DFT results

Calculations on Ca2FeNbO6 (P2_1/c, #14) with r²SCAN+U yield a root-mean-square displacement of Ca along one axis at 298 K of 0.083 Å, a root-mean-square displacement of Fe along one axis at 298 K of 0.064 Å, a root-mean-square displacement of Nb along one axis at 298 K of 0.057 Å and a root-mean-square displacement of O along one axis at 298 K of 0.080 Å.
Calculations on Li2BaSiS4 (I-42m, #121) with r2SCAN yield a root-mean-square displacement of Li along one axis at 298 K of 0.148 Å, a root-mean-square displacement of Ba along one axis at 298 K of 0.101 Å, a root-mean-square displacement of Si along one axis at 298 K of 0.090 Å and a root-mean-square displacement of S along one axis at 298 K of 0.106 Å.
Calculations on Ca3FeRhO6 (R-3c, #167) with r²SCAN+U yield a root-mean-square displacement of Ca along one axis at 298 K of 0.078 Å, a root-mean-square displacement of Fe along one axis at 298 K of 0.067 Å, a root-mean-square displacement of Rh along one axis at 298 K of 0.055 Å and a root-mean-square displacement of O along one axis at 298 K of 0.085 Å.
With r²SCAN+rVV10, we obtain for CsMnP (P4/nmm, #129) a root-mean-square displacement of Cs along one axis at 298 K of 0.123 Å, a root-mean-square displacement of Mn along one axis at 298 K of 0.096 Å and a root-mean-square displacement of P along one axis at 298 K of 0.098 Å.
With r²SCAN+rVV10, we obtain for ZnH2Cl2 (P4_2/mmc, #131) (remark: At 298 K the displacement of H is too large for harmonic theory to hold) a root-mean-square displacement of Zn along one axis at 298 K of 0.179 Å, a root-mean-square displacement of H along one axis at 298 K of 0.406 Å and a root-mean-square displacement of Cl along one axis at 298 K of 0.184 Å.
Calculations on KBiW2O8 (C2/c) with r2SCAN yield a root-mean-square displacement of K along one axis at 298 K of 0.141 Å, a root-mean-square displacement of Bi along one axis at 298 K of 0.089 Å, a root-mean-square displacement of W along one axis at 298 K of 0.072 Å and a root-mean-square displacement of O along one axis at 298 K of 0.102 Å.
With r2SCAN, we obtain for ZnRhF6 (R-3, #148) a root-mean-square displacement of Zn along one axis at 298 K of 0.099 Å, a root-mean-square displacement of Rh along one axis at 298 K of 0.081 Å and a root-mean-square displacement of F along one axis at 298 K of 0.117 Å.
Calculations on Ba2LaMoO6 (P2_1/c, #14) with r²SCAN+U yield a root-mean-square displacement of Ba along one axis at 298 K of 0.101 Å, a root-mean-square displacement of La along one axis at 298 K of 0.073 Å, a root-mean-square displacement of Mo along one axis at 298 K of 0.063 Å and a root-mean-square displacement of O along one axis at 298 K of 0.119 Å.
With r2SCAN, we obtain for K2Cu(CO3)2 (Fdd2) a root-mean-square displacement of K along one axis at 298 K of 0.139 Å, a root-mean-square displacement of Cu along one axis at 298 K of 0.108 Å, a root-mean-square displacement of C along one axis at 298 K of 0.122 Å and a root-mean-square displacement of O along one axis at 298 K of 0.148 Å.
Calculations on Ba3HfSn2O9 (P-3m1, #164) with r2SCAN yield a root-mean-square displacement of Ba along one axis at 298 K of 0.075 Å, a root-mean-square displacement of Hf along one axis at 298 K of 0.052 Å, a root-mean-square displacement of Sn along one axis at 298 K of 0.050 Å and a root-mean-square displacement of O along one axis at 298 K of 0.087 Å.
With r²SCAN+U, we obtain for Ba4Mn3HfO12 (R-3m, #166) a root-mean-square displacement of Ba along one axis at 298 K of 0.079 Å, a root-mean-square displacement of Mn along one axis at 298 K of 0.056 Å, a root-mean-square displacement of Hf along one axis at 298 K of 0.055 Å and a root-mean-square displacement of O along one axis at 298 K of 0.080 Å.
With r²SCAN+U, we obtain for perovskite TmCoO3 a root-mean-square displacement of Tm along one axis at 298 K of 0.059 Å, a root-mean-square displacement of Co along one axis at 298 K of 0.049 Å and a root-mean-square displacement of O along one axis at 298 K of 0.066 Å.